Simulation summary

B penetration into Ru(10-11), 1.5 B/nm², most stable surface site → most stable subsurface site within the top 2.15 Å | BEEF-vdW on rescaled rev-vdW-DF2 geometries (remark: not checked against measurements) | Ea (overall, without ZPE) 1.77 eV